compound	case	theory	remark	transition level above valence band of monoclinic HfO2 (+2/+1) [eV]	transition level above valence band of monoclinic HfO2 (+1/0) [eV]
O vacancy near the interface between monoclinic HfO2(001) and amorphous SiO2, HfO2 on top	site 0.7 Å inside monoclinic HfO2, counted from interface 1, coordinated to 2 Hf	r2SCAN	one site in one model; the same calculation in HSE06 missed its lab check	3.13	3.80